Calculated properties

Q: What does HSE06 ΔSCF on r²SCAN+rVV10 geometries give for a surface Hf atom (bonded to 5 O, and to F of the adsorbate; 1.3 Å below the adsorbate-free surface's top heavy atom) beside reacted NF3 (split into NO (with O from the slab, on O) and 3 × F (on Hf)) on hydroxylated (001) surface of monoclinic HfO2 with 7.6 bridging OH groups per nm² (surface concentration Γ = 0.95 nm⁻²) (remark: its lab check passed, but had no case like this; other products may be lower; less sure for a transition metal in a compound)?
A: The core-level Hf 4f7/2 binding-energy shift (relative to the substrate's own line) is 0.03 eV.